Simulation summary

Formula	Symmetry	Theory	Mean atomic volume [Å3/atom]
KSc2ZrO2N2	R-3m	r2SCAN+rVV10	12.6
ReW	P4/nmm	r2SCAN	15.4
MgDy2Ge2	P4/mbm	r2SCAN	22.1
Zr2Rh2GeTe	P-4m2	PBEsol	19.4
CaLaAgSb2	Cmc21	r2SCAN	30.8
Ba4Sr4PbFe4Hf2O16Br6	P-4m2	r2SCAN+U	18.6
SrAgAl3	I4mm	r2SCAN	21.8
NbCrO4	P2/c	r2SCAN	12.0
CuGe3N4	Aea2	r2SCAN+rVV10	11.8
TiMg2Cl6	Pnnm	r2SCAN+U+rVV10	21.7
MnPb2TeO6	R3	r2SCAN+U	13.4
ordered Hf0.5Zr0.5O2	Pmma	r2SCAN	14.2
Nb3TeI2Br2Cl3	Cm	r2SCAN+rVV10	27.6
Pt7Ni3	C2/m	r2SCAN	14.1
MoB3	R-3m	r2SCAN	9.1
Sc2C	P-3m1	HSE06+D3	17.2